cyclo[CH$_2$CH$_2$CH$_2$CH$_2$CH]* on Si-terminated HfSi(210) (b < c < a setting) was studied in optB88-vdW//rev-vdW-DF2 (remark: the same calculation in rev-vdW-DF2 missed its lab check), where its formation energy w.r.t. CH$_4$(g) + H$_2$(g) equals 3.61 eV.

Mo(CH2CHCH2)Cp(CO) adsorbed on Mo(111) was studied in rev-vdW-DF2 (remark: this method missed its lab check), where its formation energy ΔE$_f$ with respect to solid molybdenum and gaseous CH$_4$, H$_2$O and H$_2$ equals 6.39 eV.

Within rev-vdW-DF2, the SiCl adsorbate on a Sc/Si-terminated ScSi(010) slab (bulk axes c < a < b) (remark: this method missed its lab check; a bond is so stretched that an adsorbate may be little more than its pieces) is found to have a formation energy referenced to gas-phase SiH$_4$, HCl and H$_2$ of -2.02 eV.

SiHI$_2$ on Cp-covered NiSi(111) (mixed Ni/Si termination, initially 1.9 Cp ligands per nm²) (periodic surface cell of 1.54 square nanometres) was studied in r2SCAN+rVV10//rev-vdW-DF2 (remark: the same calculation in rev-vdW-DF2 missed its lab check on clean surfaces), where its formation energy referenced to gas-phase HI, SiH$_4$ and H$_2$ equals -3.05 eV.

CH$_2$C(CH)OH(ads) on Ru(10$\bar{1}$1) was studied in optB88-vdW//rev-vdW-DF2 (remark: the same calculation in rev-vdW-DF2 missed its lab check), where its formation energy referenced to gas-phase CH$_4$, H$_2$O and H$_2$ equals 2.28 eV.

Within r2SCAN+rVV10//rev-vdW-DF2, CHNH2 adsorbed on Cu(111) (remark: the same calculation in rev-vdW-DF2 missed its lab check) is found to have a formation energy referenced to gas-phase CH$_4$, NH$_3$ and H$_2$ of 2.11 eV.

CHCHCHCHCHC adsorbate on Ru/Si-terminated RuSi(110) in the CsCl structure was studied in r2SCAN+rVV10//rev-vdW-DF2 (remark: the same calculation in rev-vdW-DF2 missed its lab check), where its formation energy w.r.t. CH$_4$(g) + H$_2$(g) equals 7.97 eV.

Within DD-PBE0, N on O's site in amorphous In-Ga-Zn oxide (In:Ga:Zn = 1:2:1) (at an O site originally bonded to Zn at 1.99 Å, In at 2.16 Å, Ga at 2.18 Å, In at 2.23 Å, Fermi level at the conduction band minimum, against ½N2 and ½O2) (remark: a learned potential made the glass; not checked against measurements, and a related check on crystals missed; a single hole may be bound too weakly; one site in one model) is found to have a defect formation energy, q = 0 of 4.54 eV.